tetragonal AgLiHgSiTe4 in I-4 | SevenNet-l3i5 (machine-learned potential) | K0 30 GPa
orthorhombic Pb3S2Se in Cmcm | OFR2 | harmonic mean of the directional hole effective masses 0.301 m_e
trigonal Cd5ZnSe3Te3 in P3m1 | Stillinger-Weber (force field) | volume per atom 29.8 Å3/atom
tetragonal BaMgCuAs2 in I-4m2 | hybrid DFT (HSE06) (remark: doubtful: it relaxed to a cell whose proportions differ from the given one's by over 8%) | volume per atom 22.8 Å3/atom
Hf4P in Pm-3m | MACE-MPA-0 (machine-learned potential) | volume per atom 22.1 Å3/atom
rhombohedral Ca2AsPS6 in R3, -0.5% equibiaxial strain in (0001) | DFT (LDA) | energy difference ΔE with respect to the unstrained lattice 0.345 meV/atom | average in-plane stress (σxx + σyy)/2 (tensile > 0) -0.501 GPa
Sc2Zr2Cu in I4/mmm | DFT (r2SCAN) (remark: doubtful) | electrical resistivity at 300 K 118.2 micro-ohm cm
Zn2Hg2SSe3 in P3m1 | DFT (r2SCAN) (remark: doubtful: the gap is so narrow that the bands may be inverted) | harmonic mean of the directional hole effective masses 0.144 m_e